{"compound": "ScNi4Sn", "space_group": "F-43m", "method": "DFT (PBE)", "heat of formation [eV per atom]": -0.41}